crystal  system  theory  remark  result
fluorine-functionalized amorphous HfO2 at a coverage of 6.7 F/nm²  reaction Hf(NMe2)4 → Hf(NMe2)3* + NMe2* (Hf(NMe2)4 = tetrakis(dimethylamido)hafnium), slab cell with a surface area of 1.19 nm²  ωB97M-V//r2SCAN+rVV10  r2SCAN+rVV10 missed its lab check on barriers; a lower path may exist; one patch of a glass that a learned potential made; the saddle may be that of another motion; the slab has a lower form  activation barrier from the adsorbed state 1.50 eV; ΔE_TS (vs. separated reactants) -1.54 eV
a-SiO2 with an OH site density of 4.1 sites/nm²  reaction O-H* + HfCp(NMe2)3 → O-Hf(C5H5)(NMe2)2* + HNMe2 (HfCp(NMe2)3 = (cyclopentadienyl)tris(dimethylamido)hafnium) at a full inhibitor layer of (dimethylamino)dimethyl(octyl)silane (bound by SiMe2(nOct)(NMe2) + H* → SiC10H23* + C2H7N; 2.8 per nm²), less one molecule per cell,, slab cell with a surface area of 1.45 nm²  ωB97M-V//r2SCAN+rVV10  not checked against measurements; an unconfirmed saddle; one patch of a glass that a learned potential made; the reference layer relaxed to a lower form; the slab has a lower form  ΔE_TS (vs. separated reactants) -0.13 eV; activation barrier from the adsorbed state 0.86 eV; change in transition-state energy on inhibition, inhibited minus uninhibited, most favourable site on each surface 1.58 eV
clean TiN(100) surface  reaction C5H9O2* → C5H9O* + O* at a full inhibitor layer of pivalic acid (bound by tBuCOOH → C5H9O2* + ½ H2; 3.9 per nm²), slab cell with a surface area of 1.78 nm²  r2SCAN+rVV10  this method missed its lab check on layers' densities and losses; the products may lie far above their lowest places  E_rxn, adsorbed final state 1.86 eV
W (110), bare  methoxo(methyl)bis(methylcyclopentadienyl)hafnium adsorbed on a full inhibitor layer of butanethiol (bound by BuSH → C4H9S* + ½ H2; 6.1 per nm²), less one molecule per cell,, supercell area 1.48 nm², p_gas = 10 Pa  transition-state theory on r2SCAN+rVV10  not checked against measurements; the reference layer relaxed to a lower form; with estimated vibrations  log10 of the equilibrium fractional coverage of the molecular (non-dissociated) precursor state at 250 °C, ignoring its reactions -8.8